{"formula": "surface reaction HCOOH(ads) → HCO(ads) + OH(ads) on N(CH₃)₂-covered Mo(110) (4.5 N(CH₃)₂ per nm²)", "case": "1.12 nm² cell", "xc": "harmonic transition-state theory on RPBE//rev-vdW-DF2", "remark": "the layer rearranges into a higher form than its reference, and a lower one may exist", "log10 of the reverse reaction rate per site in s⁻¹ at unit coverages and 300 °C": -3.0}
{"formula": "the gas-phase oxidative addition Rh(hfac)(CO) + SiH2Cl2 → RhH(SiHCl2)(hfac)(CO)", "case": "hfac: hexafluoroacetylacetonate", "xc": "ωB97X-D3(BJ)", "distance in the product between the formerly bonded Si and H atoms [angstrom]": 2.13, "Mayer bond index for the cleaved Si-H bond in the product": 0.17, "Rh-Si distance in the product (new bond) [angstrom]": 2.24, "Rh–Si Mayer bond order in the product (new bond)": 1.02, "Rh-H distance in the product (new bond) [angstrom]": 1.55, "Rh–H Mayer bond order in the product (new bond)": 0.80}